{"formula": "tetragonal BeO", "sg": "I4/m, #87", "xc": "r2SCAN", "wavenumber of the lowest-lying optical phonon at the Brillouin zone centre (negative if imaginary) [1/cm]": 250.3, "average ε∞": 2.687, "directionally averaged long-wavelength refractive index": 1.639, "birefringence n∥ − n⊥ relative to the optic axis": 0.013, "lab value": "BeO (P63mc): electronic permittivity = 3 (optical dielectric constant); BeO (bromellite (wurtzite type), P63mc): refractive index = 1.719 (at 589 nm); BeO (bromellite, P63mc): size of the birefringence = 0.015 (at 589 nm)"}